cubic ZrSe2 (#225) by DFT-LDA (remark: doubtful: it includes the strain energy of another functional's geometry) → energy relative to the P21/c structure 235.7 meV/atom
orthorhombic HfO2 (#29) by DFT-LDA (remark: doubtful: it includes the strain energy of another functional's geometry) → energy relative to the P21/c structure 17.51 meV/atom
hexagonal WO3 (#191) by TPSS (remark: doubtful: it includes the strain energy of another functional's geometry) → energy relative to the P21/c structure 20.11 meV/atom
trigonal ZnGeN2 (#156) by DFT (PBEsol) → energy relative to the P21/c structure 115.4 meV/atom
rhombohedral TiSnPb2O6 (#160) by DFT-LDA (remark: doubtful: it includes the strain energy of another functional's geometry) → energy relative to the P21/c structure -0.12 meV/atom
Sr2CaWO6 (Pmmn) by PW91 (remark: doubtful: it includes the strain energy of another functional's geometry) → energy relative to the P21/c structure 65.53 meV/atom
trigonal MoLiP2O8 (#143) by r2SCAN meta-GGA (remark: doubtful: it includes the strain energy of another functional's geometry) → energy relative to the P21/c structure 48.78 meV/atom
tetragonal Bi2O3 (#117) by MACE-MPA-0 (machine-learned potential) → energy relative to the P21/c structure 217.5 meV/atom
rutile-type ZrO2 (#136) by DFT (PBEsol) → energy relative to the P21/c structure 76.01 meV/atom
rhombohedral YNa3Cl6 (#148) by DFT-LDA (remark: doubtful: it includes the strain energy of another functional's geometry) → energy relative to the P21/c structure 8.52 meV/atom
ZrS2 (P42/nmc) by PET-OMat-S (machine-learned potential) (remark: doubtful: it includes the strain energy of another functional's geometry) → energy relative to the P21/c structure 154.5 meV/atom
rhombohedral Se (#148) by r2SCAN meta-GGA (remark: doubtful: it includes the strain energy of another functional's geometry) → energy relative to the P21/c structure 22.15 meV/atom
cubic TiO2 (#225) by r2SCAN meta-GGA → energy relative to the P21/c structure 243.1 meV/atom
NaSb (P63/mmc), started as NiAs type by PBEsol+D3(BJ) (remark: doubtful: it includes the strain energy of another functional's geometry) → energy relative to the P21/c structure 495.2 meV/atom
HfZrO4 (I41/a) by WC (remark: doubtful: it includes the strain energy of another functional's geometry) → energy relative to the P21/c structure -47.11 meV/atom
orthorhombic Ag2Te (#64) by MACE-MPA-0 (machine-learned potential) → energy relative to the P21/c structure 36.15 meV/atom